{"formula": "Al4Fe5Mn", "sg": "Pmm2", "xc": "DFT-r2SCAN", "mean Bader effective charge Q_B of Mn [e]": 0.13, "mean Bader effective charge Q_B of Fe [e]": -0.77, "mean Bader effective charge Q_B of Al [e]": 0.93}
{"formula": "Sr6MgSi2", "sg": "Immm", "xc": "DFT-r2SCAN", "mean Bader effective charge Q_B of Sr [e]": 1.11, "mean Bader effective charge Q_B of Mg [e]": -1.98, "mean Bader effective charge Q_B of Si [e]": -1.99}
{"formula": "C21H14BrNO", "sg": "P-1", "xc": "r2SCAN+rVV10", "mean Bader effective charge Q_B of C [e]": 0.09, "mean Bader effective charge Q_B of H [e]": 0.06, "mean Bader effective charge Q_B of O [e]": -1.19, "mean Bader effective charge Q_B of N [e]": -1.34, "mean Bader effective charge Q_B of Br [e]": -0.08}
{"formula": "Ag5Al7La", "sg": "Imm2", "xc": "DFT-r2SCAN", "mean Bader effective charge Q_B of La [e]": 1.34, "mean Bader effective charge Q_B of Ag [e]": -1.08, "mean Bader effective charge Q_B of Al [e]": 0.58}
{"formula": "Er5Mg24", "sg": "I-43m", "xc": "DFT-r2SCAN", "mean Bader effective charge Q_B of Er [e]": 0.82}
{"formula": "Cl6KSrTl", "sg": "P-31c", "xc": "r2SCAN+rVV10", "mean Bader effective charge Q_B of K [e]": 0.87, "mean Bader effective charge Q_B of Tl [e]": 1.41, "mean Bader effective charge Q_B of Sr [e]": 1.64, "mean Bader effective charge Q_B of Cl [e]": -0.65}
{"formula": "B3CoCr3", "sg": "Cmcm", "xc": "DFT-r2SCAN", "mean Bader effective charge Q_B of Cr [e]": 0.89, "mean Bader effective charge Q_B of Co [e]": -0.38, "mean Bader effective charge Q_B of B [e]": -0.77}
{"formula": "Ba3Ga3Zn", "sg": "C2/m", "xc": "DFT-r2SCAN", "mean Bader effective charge Q_B of Ba [e]": 1.11, "mean Bader effective charge Q_B of Zn [e]": -0.50, "mean Bader effective charge Q_B of Ga [e]": -0.95}
{"formula": "AuCl5Cs6", "sg": "C2/m", "xc": "r2SCAN+rVV10", "mean Bader effective charge Q_B of Cs [e]": 0.84, "mean Bader effective charge Q_B of Au [e]": -0.78, "mean Bader effective charge Q_B of Cl [e]": -0.85}
{"formula": "AlCu2Ga2Sr", "sg": "Cmcm", "xc": "DFT-r2SCAN", "mean Bader effective charge Q_B of Sr [e]": 1.32, "mean Bader effective charge Q_B of Cu [e]": -0.63, "mean Bader effective charge Q_B of Ga [e]": -0.51, "mean Bader effective charge Q_B of Al [e]": 0.97}
{"formula": "Co2HfNi", "sg": "P4/mmm", "xc": "DFT-r2SCAN", "mean Bader effective charge Q_B of Hf [e]": 1.53, "mean Bader effective charge Q_B of Co [e]": -0.42, "mean Bader effective charge Q_B of Ni [e]": -0.70}
{"formula": "PdRh2Sn3Y3", "sg": "P-62m", "xc": "DFT-r2SCAN", "mean Bader effective charge Q_B of Y [e]": 1.67, "mean Bader effective charge Q_B of Rh [e]": -1.52, "mean Bader effective charge Q_B of Pd [e]": -1.08, "mean Bader effective charge Q_B of Sn [e]": -0.30}
{"formula": "IrLaSr2", "sg": "Amm2", "xc": "r2SCAN+rVV10", "mean Bader effective charge Q_B of Sr [e]": 0.74, "mean Bader effective charge Q_B of La [e]": 0.64, "mean Bader effective charge Q_B of Ir [e]": -2.12}
{"formula": "Zn3(BO3)(PO4)", "sg": "P-6", "xc": "DFT-r2SCAN", "mean Bader effective charge Q_B of Zn [e]": 1.40, "mean Bader effective charge Q_B of B [e]": 2.42, "mean Bader effective charge Q_B of P [e]": 3.88, "mean Bader effective charge Q_B of O [e]": -1.50}
{"formula": "Ce2HN5W2", "sg": "Amm2", "xc": "DFT-r2SCAN", "mean Bader effective charge Q_B of Ce [e]": 1.94, "mean Bader effective charge Q_B of W [e]": 2.27, "mean Bader effective charge Q_B of N [e]": -1.57, "mean Bader effective charge Q_B of H [e]": -0.59}
{"formula": "Ni3PtV2", "sg": "Pmm2", "xc": "DFT-r2SCAN", "mean Bader effective charge Q_B of V [e]": 1.10, "mean Bader effective charge Q_B of Ni [e]": -0.40, "mean Bader effective charge Q_B of Pt [e]": -0.99}